Computed values

orthorhombic CsH2I [Pmmn] by LDA -> enthalpy of formation -0.99 eV/atom
rhombohedral ordered Mg0.75Cd0.25S0.25Te0.75 [R3m] by r2SCAN+D3(BJ)-ATM -> enthalpy of formation -1.03 eV/atom
SnSi2Ge3 [P3m1] by HSE06 -> enthalpy of formation 0.10 eV/atom
Mg4ZnCd3Al4 [P-43m] by r2SCAN -> enthalpy of formation 0.07 eV/atom
tetragonal SnMn3 [P4mm] by LDA -> enthalpy of formation 0.28 eV/atom
tetragonal CuZnBa2 [P4/mmm] by HSE06 (remark: doubtful: it includes the strain energy of another functional's geometry) -> enthalpy of formation -0.03 eV/atom
tetragonal CoV2 [I4/mcm] by MACE-MPA-0 (machine-learned potential) -> enthalpy of formation -0.08 eV/atom
Pb2HgSn3Se6 [C2/m] by rSCAN (remark: doubtful: it includes the strain energy of another functional's geometry) -> enthalpy of formation -0.45 eV/atom
rhombohedral AuLi3Cl4 [R3m] by vdW-DF2 -> enthalpy of formation -1.65 eV/atom
HfZr2O6 [Cm] by PBEsol -> enthalpy of formation -3.42 eV/atom
monoclinic Sn3ZrSe8 [P2/m] by HSE06+D3(BJ) -> enthalpy of formation -0.69 eV/atom
In3Ga2P3Sb2 [R3m] by HSE06 -> enthalpy of formation -0.21 eV/atom